LDA run on monoclinic ordered Zr0.5Ti0.5SSe (#10) finished: formation energy = -1.5 eV/atom
WC run on cubic Pb6YSr (#225) finished: density of states within about 0.4 eV of the Fermi level = 0.467 states/eV per atom